Task: estimate the PBEsol on HSE06 geometries result for a La-on-Zr substitution in monoclinic ZrHfO4 (space group Pc) (polar orthorhombic phase, Hf and Zr in alternate (001) planes, charge +2, spin 3/2, about C1 symmetry, nucleus: Zr with 7 O at 2.01 to 2.26 Å, 2.2 Å from the atom with the most spin) (remark: a lower, rearranged state exists; the ground state is unsure; the defect's images may have set the spin's place; the isotropic part is numerically unsure by about 3 MHz; the isotropic part lacks core polarization).
Answer: isotropic ⁹¹Zr HFCC 4.46 MHz